Simulation summary

compound	space group	system	method	remark	WF [eV]
NiAu2In(1 0 0) slab	I4/mmm	6.1-Å-thick slab	GGA-PBEsol	-	4.84
Ca2Ir2GaAl(0 0 1) slab	C2/c	6.2-Å-thick slab	r²SCAN	-	3.65
TiBi2(1 0 0) slab	Fddd	4.3-Å-thick slab	GGA-PBEsol	-	4.34
Hf2GaC(11-20) slab	R-3m	8.1-Å-thick slab	HSE06	-	3.26
TiGe(0 0 1) slab	Cmcm	5.5-Å-thick slab	GAM	-	3.79
CaLaCo4P4(1 0 1) slab	P4/mmm	14.2-Å-thick slab	rMS-RPBEl	-	4.35
HfZr2N(0 1 0) slab	Immm	6.6-Å-thick slab	HSE06	-	3.39
MgPt3O8	R-3m	two-dimensional crystal, 1 ML	r2SCAN+D3(BJ)	-	7.60
CaAgGa4(1 1 0) slab	C2/m	15.3-Å-thick slab	r²SCAN	-	3.86
Ti3Rh2Pd	P4/mmm	(110) surface, 8.2 Å film	HSE12s	-	4.17
HfNi7As2(1 0 0) slab	I4/mmm	7.4-Å-thick slab	GGA-PBEsol	-	4.50
YPtZnAl2	I4mm	(100) surface, 12.2 Å film	r2SCAN+SOC	-	4.25
Mg6Pt5Ag	-	(001) film, about 14 Å thick ({101} on the underlying tetragonal axes), with Cd for the outermost Mg	r²SCAN	-	4.49
ZrPdAg(11-20) slab	P63/mmc	7.1-Å-thick slab	GGA-PBEsol	-	4.02
AgCu	P4/nmm	(101) surface, 8.3 Å film	optPBE-vdW	-	4.55
SrAg5In(1 0 0) slab	I-4m2	10.8-Å-thick slab	HSE06	-	3.89
MgTiAu4	-	(010) film, about 9 Å thick ({001} on the underlying tetragonal axes), with Cu for the outermost Au	GGA-PBEsol	-	4.60
Mg2Y3Ag(1 1 0) slab	P4/mmm	10.4-Å-thick slab	BEEF-vdW	-	3.69
LaYCu2(1 1 0) slab	Fm-3m	5.0-Å-thick slab	r²SCAN	-	2.79
Y2CoZn(1 1 0) slab	Fm-3m	7.2-Å-thick slab	GGA-PBEsol	-	3.37
RuIr8	-	slab cut parallel to the (110) plane, approx. thickness: 12 Å, orientation: {100} (parent cubic basis)	r²SCAN	-	5.57
Cu3Al	P63/mmc	(0001) surface, 8.4 Å film	GGA-PBEsol	-	4.81
Ba2SrCa	P4mm	(110) surface, 13.5 Å film	r²SCAN	-	2.54
Ti3Mo3Al2	R32	(10-10) surface, 6.1 Å film	r²SCAN	-	3.97
Pd3ZnIn2	P4/mmm	(110) surface, 11.2 Å film	r²SCAN	-	4.59
Ce2Si7(1 1 0) slab	Cmmm	11.4-Å-thick slab	GGA-PBEsol	-	4.32
LaZn2GaGe(0 1 0) slab	Imm2	6.4-Å-thick slab	r2SCAN+SOC	-	4.04
Y3AsS2(11-20) slab	P-3m1	3.9-Å-thick slab	HSE12	-	2.66
SrZnGa	P63/mmc	(11-20) surface, 4.5 Å film	GGA-PBEsol	-	3.12
Sc3Pt2Ag3(10-10) slab	P-62m	12.5-Å-thick slab	r²SCAN	-	3.63
Pd2Te2SeS	-	two-dimensional crystal	optPBE-vdW	doubtful	6.12
Y6ZnSe5(0 1 0) slab	C2/m	12.1-Å-thick slab	r2SCAN+SOC	-	2.61